DFT results

Crystal	Space group	Case	Method	Remark	Result
tetragonal YSiGeNbO8	I-4m2	-	revTPSS	doubtful: it includes the strain energy of another functional's geometry	ΔHf -2.56 eV/atom
trigonal NiTeSe	P3m1	uniaxially strained by +1% along [0001]	WC	-	electronic DOS in a window of about ±0.2 eV centered on the Fermi energy 0.487 states/eV per atom; average vF 5.458 10⁵ m/s
hexagonal thorium monosilicide	P63/mmc	uniaxially strained by +3% along [0001]	DFT-PBEsol	without LO-TO splitting	ω_max(Γ) 270 cm^-1
trigonal Mg4SeTe3	P3m1	-	DFT-PBE	-	ΔHf -0.96 eV/atom
Al2PAs	R3m	+3% uniaxial strain along [0001]	DFT (LDA)	-	reciprocal of the direction-averaged inverse hole effective mass 0.256 mₑ; energy difference ΔE with respect to the unstrained lattice 8.390 meV/atom; uniaxial stress (tension positive) 4.244 GPa
zinc-blende AlP	F-43m	-1.2% biaxial strain in the (110) plane	GFN1-xTB (tight binding)	-	atomic volume 21.2 Å^3/atom
monoclinic PtPdSi2	P21/m	-	DFT-PBEsol	-	ΔHf -0.70 eV/atom
trigonal ZrCr2N3	P-3m1	-	PET-OMat-S (machine-learned potential)	-	elastic stiffness c44 127.6 GPa; Poisson's ratio from the Hill-averaged bulk and shear moduli 0.214; polycrystalline longitudinal sound velocity 7.316 km/s; polycrystalline transverse sound velocity 4.413 km/s; Debye temperature (elastic) 675.6 K
orthorhombic iron antimonate	F222	-	DFT-PBEsol	-	net spin moment 0.00 μB per atom
rhombohedral scandium(III) selenide	R-3m	-	DFT (LDA)	-	reciprocal of the direction-averaged inverse hole effective mass 0.685 mₑ; shear modulus (VRH average) 23.31 GPa; Young's modulus (Voigt–Reuss–Hill average) 58.33 GPa; elastic stiffness c11 111.0 GPa; elastic stiffness c12 27.04 GPa
orthorhombic CdNi7O8	Amm2	-	PBE+U	-	net spin moment 0.12 μB per atom
orthorhombic perovskite strontium zirconate	Pnma	uniaxially strained by -3% along [010]	DFT-PBEsol	-	effective mass of electrons 0.68 mₑ
ScInAl2N4	P3m1	-0.75% biaxial strain in the (11-20) plane	rSCAN	-	reciprocal of the direction-averaged inverse hole effective mass 0.781 mₑ; energy difference ΔE with respect to the unstrained lattice 1.445 meV/atom; direction-averaged in-plane stress σip (positive for tension) -2.327 GPa
rhombohedral In2GaAlS6	R3	-	SevenNet-l3i5+D3(BJ) (machine-learned potential)	-	bulk modulus K 83 GPa
cubic Li2AgSn	Fm-3m	-	DFT-PBEsol	-	electronic DOS in a window of about ±0.2 eV centered on the Fermi energy 0.297 states/eV per atom; average vF 10.63 10⁵ m/s
orthorhombic SrPbMn4O6	Cmmm	-	r²SCAN+rVV10	-	electronic DOS in a window of about ±0.4 eV centered on the Fermi energy 0.222 states/eV per atom; spin polarization P close to the Fermi level 55.24 %; maximum spin magnetic moment on a single atom 3.890 Bohr magnetons
tetragonal Mn2PtZn	P4mm	-	DFT-PBE	not the ground state	density ρ 10.86 g/cm^3; mean nearest-neighbour distance 2.641 Å; lattice parameter a 2.901 Å; lattice constant c 6.729 Å; mean distance d_avg of the 14 nearest atoms from the Mn site 2.819 Å
trigonal NbSi3C2Ge2	P3m1	at 4 GPa	DFT-PBE	-	atomic volume 14.1 Å^3/atom
monoclinic V3Mn3Sn2	Pm	uniaxial [010] strain of +2%, laterally clamped	DFT-PBE	doubtful	electronic DOS in a window of about ±0.2 eV centered on the Fermi energy 0.720 states/eV per atom; spin polarization P close to the Fermi level 10.25 %; maximum spin magnetic moment on a single atom 2.453 Bohr magnetons
hexagonal Os3Ga	P63/mmc	-	DFT-PBE	doubtful: the average over energy may be far from the value at the Fermi level itself, and can even change the other way	electronic DOS in a window of about ±0.2 eV centered on the Fermi energy 1.192 states/eV per atom
cadmium fluoride	-	2D slab, +3.2% uniaxial strain along the shortest lattice vector	PBE+D3	-	effective mass of electrons 0.55 mₑ
trigonal TiAsCl	P3m1	(0001) plane strained biaxially by +3%, remaining dimensions unchanged	PBE+D3(BJ)	-	mean nearest-neighbour distance 2.523 Å; shortest Cl nearest-neighbour distance 2.589 Å; maximum first-shell bond length around chlorine 2.589 Å
trigonal HfZr2N3	P-3m1	-	DFT-PBE	-	ΔHf -1.75 eV/atom
rhombohedral Ba2OS	R-3m	(0001) in-plane biaxial strain of +1%	DFT (LDA)	-	atomic volume 25.3 Å^3/atom
monoclinic InGaSSe	Pm	-	SevenNet-l3i5+D3(BJ) (machine-learned potential)	-	atomic volume 25.7 Å^3/atom
L21-TiNi2Al	-	-	PBE+SOC	-	electronic DOS in a window of about ±0.2 eV centered on the Fermi energy 0.854 states/eV per atom; average vF 3.023 10⁵ m/s
Sr2Co2O5	P4/mmm	-	LAK	-	calculated energy band gap 0.00 eV
Ba2Ti2Fe2As4O	I4/mmm	+2.4% biaxial strain in the (001) plane	CHGNet 0.3.0 (machine-learned potential)	-	energy difference ΔE with respect to the unstrained lattice 5.567 meV/atom; direction-averaged in-plane stress σip (positive for tension) 1.746 GPa
trigonal Si2CGe	P3m1	-	DFT (LDA)	doubtful: it includes the strain energy of another functional's geometry	ΔHf 0.32 eV/atom
CsGeBr3	Pm-3m	on the lattice of CsSnBr3	DFT (r2SCAN)	-	effective mass of electrons 0.20 mₑ
hexagonal Ag2CuSn	P-6m2	at 12 GPa	DFT-PBEsol	-	electronic DOS in a window of about ±0.2 eV centered on the Fermi energy 0.307 states/eV per atom
Hf2ZrTiO8	Pm	-1.6% uniaxial strain along [010]	DFT-PBEsol	-	maximum first-shell bond length around titanium 2.262 Å; ⟨ε⊥⟩ 0.414 %